formula & space group & system & method & remark & magnetization M [μ_B/atom] \\
\hline
gillespite-type SrCrSi$_4$O$_{10}$ & - & - & PBEsol & - & 0.2 \\
hexagonal NbMo$_2$Se$_4$Te$_2$ & P$\bar{6}$m2, No. 187 & - & SCAN+rVV10 & - & 0.1 \\
tetragonal BaFe$_2$SnO$_6$ & P4/mmm, No. 123 & - & MS-PBEl & - & 0.7 \\
monoclinic YbFe$_2$O$_4$ & C2/m, No. 12 & - & r2SCAN & 4f moments left out & 0.0 \\
TaMoCo5Cu & P4/mmm & - & LDA & - & 0.0 \\
rhombohedral Ca$_2$OsBiO$_6$ & R$\bar{3}$, No. 148 & - & PBEsol & - & 0.3 \\
monoclinic Co$_2$Pt$_2$Ni$_3$ & C2/m, No. 12 & - & r2SCAN & - & 1.0 \\
tetragonal VCo$_6$Ge & P4/mmm, No. 123 & -1.5% (001) biaxial strain & optB86b-vdW+SOC & - & 0.5 \\
orthorhombic neptunium diantimonide & Cmce, No. 64 & - & LDA & - & 1.2 \\
tetragonal Mg$_7$MnO$_8$ & P4/mmm, No. 123 & uniaxial [110] strain of +1% & PBEsol+U & - & 0.3 \\
Ba2LuRuO6 & P4/mmm & on the lattice of Sr2LuRuO6 & PBEsol & - & 0.2 \\
hexagonal MoMnCu$_6$ & P$\bar{6}$m2, No. 187 & - & r2SCAN+rVV10 & not the ground state & 0.5 \\